Calculated properties

compound  space group  case  functional  remark  result
CuGeAsS  R3m  germanium-on-copper antisite defect, in the growth limit that most favours this defect  r2SCAN with HSE06 band edges  further charges may be stable  E_form (E_F at midgap) 1.77 eV
(010)-oriented nickel monosilicide surface  Pmmn  terminated by half a plane of NiSi, with NiSi beneath  r2SCAN  -  γ_surf 1.66 J/m^2
gallium(II) sulfide  R-3m  electron self-trapping  r2SCAN+rVV10  no self-trapped carrier was found  polaron stabilization energy 0.00 eV
Gd2S3-type yttrium oxide  Pnma  substitutional zirconium impurity at the yttrium site, Wyckoff 4c, x = 0.26, y = 0.25, z = 0.95, in the chemical potential limit that most favors the defect  r2SCAN with HSE06 band edges  further charges may be stable  formation energy at the VBM for charge state +1 -3.56 eV
Ni3Ge0.25Fe0.75  Pm-3m  disordered solid solution  r2SCAN  -  V/N 10.9 Å^3/atom
ordered ZnSnAs1.5P0.5  C2  neutral vacant arsenic site, As-rich growth conditions, 4c site at fractional coordinates (0.25, 0.74, 0.78)  r2SCAN+rVV10  -  energy of formation 1.99 eV
(021)-oriented BaRh2Si9 surface  C2/c  terminated by Ba (out of BaRh), with Si, Rh (out of BaRh) and Si beneath  r2SCAN  -  γ_surf 1.21 J/m^2
In7GaO12  C2/c  F on O's site, site 8f at 0.13 0.37 0.04, in the growth that favours it most  r2SCAN with HSE06 band edges  Its formation energy is below zero at every Fermi level, so either the crystal takes up this defect in bulk, or a competing phase that would limit it isn't listed  formation energy at the VBM for charge state +1 -2.94 eV; formation energy at the VBM for charge state 0 -0.30 eV
TaCo1.5Ir1.5  Pm-3m  disordered solid solution  r2SCAN  -  average magnitude of the local Ta spin moment (atomic spheres) 0.18 μ_B; average magnitude of the local Co spin moment (atomic spheres) 1.16 μ_B
BaPt2S3  P41212  interstitial hydrogen atom  DD-RSH-CAM  further charges may be stable  (−/+) transition level above the valence band 1.72 eV; (−/+) transition level below the conduction band 0.77 eV
AcSbOSe2  P4/nmm  -  r2SCAN+rVV10  -  energy per unit area required to peel a layer from the bulk 30.8 meV/Å^2; layer exfoliation energy (ΔE_exf) 53 meV per atom; ionisation energy of the monolayer 5.16 eV; monolayer EA 4.93 eV
(001)-oriented Gd5Au2Sb surface  I4/mcm  terminated by half a plane of Sb, with 2 Gd beneath  r2SCAN  -  mean in-plane tensile surface stress 0.1 N/m
Sc5GeSe5  C2/m  -  r2SCAN  -  ΔE_f -1.79 eV atom⁻¹
SrSc2F8  C2/m  strontium-on-scandium antisite defect, in the growth limit that most favours this defect  r2SCAN with HSE06 band edges  further charges may be stable  E_form (E_F at midgap) -0.20 eV
CaEuBr4  P2/m  -  r2SCAN+rVV10  -  m(Eu) 6.89 μ_B
Rb2AgNbS4  Fddd  rubidium-on-silver antisite defect, in the growth limit that most favours this defect  r2SCAN+rVV10 with HSE06 band edges  -  E_form (E_F at midgap) 1.90 eV